Formula	Case	Method	Average distance from each atom to its closest neighbor [Å]	Separation of the film's two opposite outermost atomic planes [Å]	Minimum atomic pair distance r_min [Å]
lithium-intercalated graphite (LiC6)	(10-10) face, film 7.5 angstroms in thickness	GGA-PBEsol	1.488	6.112	1.293